First-principles data

| compound | symmetry | case | functional | remark | result | experiment |
|---|---|---|---|---|---|---|
| tetragonal LaSi2NbO8 | I-4m2 | (100) slab, 6.9 Å thick film | PBEsol | - | electron affinity 4.62 eV | - |
| Hf3Zr2Sn | Pmm2 | Sc substituting for Zr (site 3 of 3), 1 in 8 | PBEsol | - | density of states within about 0.4 eV of the Fermi level 0.935 states/eV per atom | - |
| inverse spinel SnCd2O4 | Imma | point defect V_Cd⁰ (6-fold site), 28-atom host supercell, chemical potentials taken from the elemental phases | revPBE | doubtful: it includes the strain energy of another functional's geometry | defect formation energy 4.70 eV | - |
| tetragonal ScMgSe2I | I-4m2 | (100) slab, 6.4 Å thick film | PBEsol | - | surface energy 0.43 J/m² | - |
| monoclinic AlGa3N2P2 | Cm | (010) slab, 8.8 Å thick film | HSE06@PBE | - | calculated smallest direct gap 2.451 eV | - |
| tetragonal AlAg2F5 | P4/mmm | - | PBE | doubtful | hole mass (harmonic mean over directions) 2.276 m_e | - |
| monoclinic WTiBi2O8 | C2 | point defect N_O (site 4 of 4), with 12.5% nitrogen | vdW-DF | - | calculated widest gap near the Fermi level 1.039 eV; calculated gap between filled and empty levels 0.774 eV | - |
| L11 CuPt | R-3m | (11-20) slab, 8.1 Å thick film | MACE-MPA-0 (machine-learned potential) | - | surface energy 1.87 J/m² | - |
| orthorhombic LiC | Immm | (010) slab, 9.6 Å thick film | r2SCAN | - | ionization potential 6.44 eV | - |
| monoclinic RhSi | P21/c | (001) slab, 7.7 Å thick film | PBE | - | work function 4.60 eV | - |
| TaNbSi2C4 | P3m1 | neutral Nb-on-Si antisite (site 1 of 2), 32-atom cell, from the pure elements | r2SCAN | - | defect formation energy 0.08 eV | - |
| hcp Co | - | (0001) slab, 18.1 Å thick film | r2SCAN | - | surface energy 2.24 J/m² | Co (β (HCP), P63/mmc): mean surface energy = 2.1 J/m² |
| tetragonal SnCu2CaSe4 | I-4 | point defect Ni_Cu (site 1 of 2), on 1 of 8 sublattice sites | PW91 | - | net spin moment of the cell 1.074 μB; largest spin moment on one atom 0.763 μB | - |
| CaFCl | P63/mmc | Sc substituting for Ca, 1 in 8 | PBEsol | doubtful: it includes the strain energy of another functional's geometry | substitution energy 2.32 eV | - |
| rhombohedral Sn4SiGe5 | R3m | point defect N_Ge (next to 3 Ge and 1 Sn), with 6.67% nitrogen | r2SCAN | - | lattice constant a 4.204 Å; lattice constant c 51.95 Å; mean distance from the doped site to its 4 nearest neighbours 2.210 Å; change in volume per atom -3.097 % | - |
| MnP-type NiGe | - | (100) slab, 8.1 Å thick film | r2SCAN | doubtful: it includes the strain energy of another functional's geometry | surface energy 1.96 J/m² | - |
| vacancy-ordered double perovskite Rb2SnBr6 | Fm-3m | (111) surface, 12.3 Å film | PBEsol | - | electron affinity 4.91 eV | - |
| RbInBr4 | P21/c | (010) surface, 7.2 Å film | PBEsol | - | surface energy 0.03 J/m² | - |
| trigonal Ge5Si7 | P3m1 | point defect V_Si⁰ (site 6 of 7), calculated in a cell of 36 atoms | PBEsol | doubtful: the moment doesn't fit the electron count, so bands are partly filled on this k-mesh | calculated gap between filled and empty levels 0.000 eV | - |
| monoclinic SnPb5Se6 | C2/m | (010) slab, 12.9 Å thick film | PBEsol | - | surface energy 0.37 J/m² | - |
| NbW | - | (100) film, ≈10 Å thick, Nb → Re substitution at the outermost Nb sites | optB88-vdW | - | work function 4.50 eV | - |
| cubic ZnCd3Te4 | P-43m | - | r2SCAN | - | lattice constant a 6.445 Å | - |
| orthorhombic Ag2BaGeSe4 | I222 | - | MACE-MPA-0 (machine-learned potential) | - | bulk modulus 30 GPa | - |
| WSe2 | - | point defect Nb_W in a sheet, with 8.33% niobium | LDA | - | work function 5.42 eV | - |
| 1T-PtSe2 | P-3m1 | sheet, number of layers: 5 | PBE | doubtful | work function 4.73 eV | - |
| cubic Cr2MgSe4 | Fd-3m | - | PET-OMat-S (machine-learned potential) | - | energy of formation -0.74 eV per atom | - |
| tetragonal NiCo2Fe | P4/mmm | point defect Au_Ni, with 25% gold | PBE | - | density of states within about 0.4 eV of the Fermi level 0.899 states/eV per atom; spin polarisation near the Fermi level -48.12 %; net spin moment of the cell 25.04 μB; largest spin moment on one atom 2.664 μB | - |
| β-Si3N4 | P63/m | (0001) slab, 5.8 Å thick film | PBEsol | - | mean distance to the nearest neighbour 1.670 Å; distance between the film's outermost nuclei 4.861 Å; shortest distance between two atoms 1.619 Å | - |
| Sn3S2Se4 | C2/m | sheet, 2 layers | r2SCAN | - | electron affinity 5.24 eV | - |
| cubic NaSbO3 | Fd-3m | point defect Sb_i⁰, calculated in a cell of 40 atoms | PBE | - | calculated widest gap near the Fermi level 1.549 eV; calculated gap between filled and empty levels 0.000 eV | undoped NaSbO3 (ilmenite, R-3): band gap = 3.6 eV |
| monoclinic MnMgSeTe | Pm | point defect Ga_Mn, on 1 of 8 sublattice sites | HSE06 | doubtful: the moment doesn't fit the electron count, so bands are partly filled on this k-mesh | calculated gap between filled and empty levels 0.000 eV; net spin moment of the cell 5 μB; largest spin moment on one atom 4.459 μB | - |
| ZnSiN2 | P3m1 | (11-20) surface, 9.1 Å film | PBE+D3 | - | electron affinity 3.99 eV | - |